Computed values

At the rev-vdW-DF2 level, Sc2InS (11-20) (#160) (3.5 Å thin film) shows a WF of 3.59 eV.
At the DFT (PBEsol) level, Rb2NaMnO4 (010) (#11) (8.9 Å thin film) shows an IP of 3.48 eV.
At the DFT (PBEsol) level, Sr3CoRh2Ir3Ge6 (#22) shows a DOS within ~0.4 eV of E_F of 0.371 states/eV per atom and an excess enthalpy over a mechanical mixture of I-4m2 SrRhIrGe2 and I-4m2 SrCoIrGe2 of -1.123 meV/atom.
According to hybrid DFT (HSE06), a neutral Sn interstitial in CuSnSb (P3m1) (27-atom cell, from the pure elements) (remark: doubtful: it includes the strain energy of another functional's geometry) has a ΔE_f of -0.17 eV.
According to DFT (PBEsol), Ag7AuGe2Sb (#8) has a polycrystalline shear wave velocity of 1.355 km/s and a Debye temperature from elastic constants of 175.9 K.
At the DFT (PBEsol) level, VGeO4 (#109) shows a volume of 9.6 Å3/atom.
According to DFT (PBEsol), Sr2Cu2HfSe5 (010) (#12) (8.0 Å thin film) has an E_vac − E_CBM of 3.25 eV.
According to hybrid DFT (HSE06), Zr4CuC2N (#166) has a DOS within ~0.2 eV of E_F of 0.401 states/eV per atom.